wurtzite ZnO with Na on 8.33% of the cation sites and In on 8.33% of the cation sites, stress-free, one quasi-random Zn40Na4In4O48 cell | PBEsol (remark: the same calculation in r2SCAN+rVV10 missed its lab check; the gap is narrow, which makes responses unsure) | high-frequency relative permittivity ε_∞ perpendicular to c 5.66 | high-frequency dielectric constant parallel to the c axis 5.63
wurtzite AlN with Gd on 33.3% of the cation sites, (0001) film at -2% biaxial strain, one quasi-random Al32Gd16N48 cell | r2SCAN (remark: the same calculation in r2SCAN+rVV10 missed its lab check) | high-frequency relative permittivity ε_∞ perpendicular to c 5.42 | high-frequency dielectric constant parallel to the c axis 5.47
wz-GaN with a cation-site B concentration of 16.7%, zero external stress, random alloy modelled by one Ga40B8N48 SQS | PBEsol (remark: the same calculation in r2SCAN+rVV10 missed its lab check) | high-frequency relative permittivity ε_∞ perpendicular to c 5.77 | high-frequency dielectric constant parallel to the c axis 6.06
wz-GaN with a cation-site Lu concentration of 8.33%, (0001) layer biaxially strained by +2%, one Ga44Lu4N48 quasirandom cell, no configurational averaging | r2SCAN+rVV10 (remark: this method missed its lab check) | high-frequency relative permittivity ε_∞ perpendicular to c 5.68 | high-frequency dielectric constant parallel to the c axis 5.72
wurtzite GaN co-doped with Zn (8.33% of cation sites) and Sn (8.33% of cation sites), zero external stress, random alloy modelled by one Ga40Zn4Sn4N48 SQS | LDA (remark: the same calculation in r2SCAN+rVV10 missed its lab check) | high-frequency relative permittivity ε_∞ perpendicular to c 6.10 | high-frequency dielectric constant parallel to the c axis 6.37
wz-AlN with a cation-site La concentration of 8.33%, zero external stress, random alloy modelled by one Al44La4N48 SQS | PBEsol (remark: the same calculation in r2SCAN+rVV10 missed its lab check) | high-frequency relative permittivity ε_∞ perpendicular to c 5.10 | high-frequency dielectric constant parallel to the c axis 5.28
cation-deficient wurtzite Zn0.67Mg0.33O with 6.25% of cation sites vacant to compensate Ga on 12.5% of cation sites, zero external stress, random alloy modelled by one Zn23Mg16Ga6O48 SQS | r2SCAN+rVV10 (remark: this method missed its lab check) | high-frequency relative permittivity ε_∞ perpendicular to c 3.50 | high-frequency dielectric constant parallel to the c axis 3.56
cation-deficient wurtzite Al0.75Sc0.25N with 2.08% of cation sites vacant to compensate Si on 6.25% of cation sites, (0001) layer biaxially strained by -1%, one Al32Sc12Si3N48 quasirandom cell, no configurational averaging | r2SCAN+rVV10 (remark: this method missed its lab check) | high-frequency relative permittivity ε_∞ perpendicular to c 4.79 | high-frequency dielectric constant parallel to the c axis 5.01
wz-Al0.67Sc0.33N with a cation-site Ga concentration of 16.7%, (0001) layer biaxially strained by +1%, one Al24Sc16Ga8N48 quasirandom cell, no configurational averaging | LDA (remark: the same calculation in r2SCAN+rVV10 missed its lab check) | high-frequency relative permittivity ε_∞ perpendicular to c 5.58 | high-frequency dielectric constant parallel to the c axis 5.89
wz-AlN with a cation-site Gd concentration of 8.33%, (0001) layer biaxially strained by -3%, one Al44Gd4N48 quasirandom cell, no configurational averaging | LDA (remark: the same calculation in r2SCAN+rVV10 missed its lab check) | high-frequency relative permittivity ε_∞ perpendicular to c 4.82 | high-frequency dielectric constant parallel to the c axis 5.05
wz-AlN with a cation-site Lu concentration of 33.3%, zero external stress, random alloy modelled by one Al32Lu16N48 SQS | LDA (remark: the same calculation in r2SCAN+rVV10 missed its lab check) | high-frequency relative permittivity ε_∞ perpendicular to c 5.44 | high-frequency dielectric constant parallel to the c axis 5.64
wz-Al0.67Sc0.33N with a cation-site Y concentration of 16.7%, (0001) layer biaxially strained by +3%, one Al24Sc16Y8N48 quasirandom cell, no configurational averaging | PBEsol (remark: the same calculation in r2SCAN+rVV10 missed its lab check) | high-frequency relative permittivity ε_∞ perpendicular to c 6.02 | high-frequency dielectric constant parallel to the c axis 6.57
wurtzite Al0.67Sc0.33N with Ca on 8.33% of the cation sites and Hf on 8.33% of the cation sites, stress-free, one quasi-random Al24Sc16Hf4Ca4N48 cell | LDA (remark: the same calculation in r2SCAN+rVV10 missed its lab check) | high-frequency relative permittivity ε_∞ perpendicular to c 5.84 | high-frequency dielectric constant parallel to the c axis 6.29
wurtzite GaN with Ca on 16.7% of the cation sites and Ti on 16.7% of the cation sites, (0001) film at -2% biaxial strain, one quasi-random Ga32Ca8Ti8N48 cell | PBEsol (remark: the same calculation in r2SCAN+rVV10 missed its lab check) | high-frequency relative permittivity ε_∞ perpendicular to c 6.53 | high-frequency dielectric constant parallel to the c axis 6.79
wurtzite Al0.67Sc0.33N with Si on 6.25% of the cation sites and compensating vacancies on 2.08% of the cation sites, stress-free, one quasi-random Al28Sc16Si3N48 cell | LDA (remark: the same calculation in r2SCAN+rVV10 missed its lab check) | high-frequency relative permittivity ε_∞ perpendicular to c 5.39 | high-frequency dielectric constant parallel to the c axis 5.67
wz-GaN with a cation-site B concentration of 4.17%, (0001) layer biaxially strained by 0%, one Ga46B2N48 quasirandom cell, no configurational averaging | PBEsol (remark: the same calculation in r2SCAN+rVV10 missed its lab check) | high-frequency relative permittivity ε_∞ perpendicular to c 5.83 | high-frequency dielectric constant parallel to the c axis 6.02
wurtzite AlN co-doped with Mg (4.17% of cation sites) and Hf (4.17% of cation sites), zero external stress, random alloy modelled by one Al44Mg2Hf2N48 SQS | PBEsol (remark: the same calculation in r2SCAN+rVV10 missed its lab check) | high-frequency relative permittivity ε_∞ perpendicular to c 4.69 | high-frequency dielectric constant parallel to the c axis 4.96
wurtzite AlN co-doped with Be (16.7% of cation sites) and Ti (16.7% of cation sites), zero external stress, random alloy modelled by one Al32Be8Ti8N48 SQS | r2SCAN (remark: the same calculation in r2SCAN+rVV10 missed its lab check) | high-frequency relative permittivity ε_∞ perpendicular to c 5.05 | high-frequency dielectric constant parallel to the c axis 5.39
wurtzite AlN co-doped with Zn (8.33% of cation sites) and Si (8.33% of cation sites), (0001) layer biaxially strained by +1%, one Al40Zn4Si4N48 quasirandom cell, no configurational averaging | r2SCAN+rVV10 (remark: this method missed its lab check) | high-frequency relative permittivity ε_∞ perpendicular to c 4.36 | high-frequency dielectric constant parallel to the c axis 4.55
wurtzite GaN co-doped with Zn (4.17% of cation sites) and Ge (4.17% of cation sites), zero external stress, random alloy modelled by one Ga44Zn2Ge2N48 SQS | PBEsol (remark: the same calculation in r2SCAN+rVV10 missed its lab check) | high-frequency relative permittivity ε_∞ perpendicular to c 5.91 | high-frequency dielectric constant parallel to the c axis 6.10
wz-Al0.83Sc0.17N with a cation-site Lu concentration of 16.7%, zero external stress, random alloy modelled by one Al32Sc8Lu8N48 SQS | PBEsol (remark: the same calculation in r2SCAN+rVV10 missed its lab check) | high-frequency relative permittivity ε_∞ perpendicular to c 5.45 | high-frequency dielectric constant parallel to the c axis 5.71
cation-deficient wurtzite AlN with 4.17% of cation sites vacant to compensate Zr on 12.5% of cation sites, zero external stress, random alloy modelled by one Al40Zr6N48 SQS | LDA (remark: the same calculation in r2SCAN+rVV10 missed its lab check) | high-frequency relative permittivity ε_∞ perpendicular to c 5.04 | high-frequency dielectric constant parallel to the c axis 5.27
wurtzite ZnO with Li on 4.17% of the cation sites and Ga on 4.17% of the cation sites, stress-free, one quasi-random Zn44Li2Ga2O48 cell | r2SCAN+rVV10 (remark: this method missed its lab check) | high-frequency relative permittivity ε_∞ perpendicular to c 4.26 | high-frequency dielectric constant parallel to the c axis 4.32
wurtzite AlN co-doped with Zn (16.7% of cation sites) and Hf (16.7% of cation sites), (0001) layer biaxially strained by -2%, one Al32Zn8Hf8N48 quasirandom cell, no configurational averaging | r2SCAN+rVV10 (remark: this method missed its lab check) | high-frequency relative permittivity ε_∞ perpendicular to c 5.06 | high-frequency dielectric constant parallel to the c axis 5.29